Calculated properties

crystal & system & functional & result \\
\hline
low quartz (silica) & -1% equibiaxial strain in (0001) & PBE & ε$_{zz}$ (z normal to the (0001) plane) 0.178 % \\
AuInS$_2$ & two-dimensional structure, lattice fixed to that of AuInSe$_2$ & PBE & wavenumber of the lowest-lying optical phonon at the Brillouin zone centre (negative if imaginary) 24.86 1/cm \\